Calculated properties

crystal, space group, case, theory, result
KLYF, P2_1/c, evaluated at temperature T = 300 K, DFT-r2SCAN, cubic-to-harmonic force ratio in percent at classical thermal displacements 21; 4ph percentage of the scattering rate of heat-carrying modes 12; percentage contribution of tunneling to thermal conductivity 29
LaCuO3, Ama2, -, DFT-r2SCAN, La root mean square displacement (1D RMSD) at 298 K 0.068 angstrom; Cu root mean square displacement (1D RMSD) at 298 K 0.068 angstrom; O root mean square displacement (1D RMSD) at 298 K 0.084 angstrom
RbAlF4, Pmmn, at 300 K, DFT-r2SCAN, phonon frequency at which cumulative κ_lat reaches 50% of the total 282 1/cm; phonon frequency at which cumulative κ_lat reaches 90% of the total 509 1/cm
magnesium manganese vanadium oxide (Mg6MnVO8), P4/mmm, -, r²SCAN+U, "rms displacement of Mg along c at 298 K 0.065 angstrom; u_rms,⊥c(Mg, 298 K) 0.067 angstrom; rms displacement of Mn along c at 298 K 0.067 angstrom; u_rms,⊥c(Mn, 298 K) 0.063 angstrom; rms displacement of V along c at 298 K 0.056 angstrom; u_rms,⊥c(V, 298 K) 0.055 angstrom"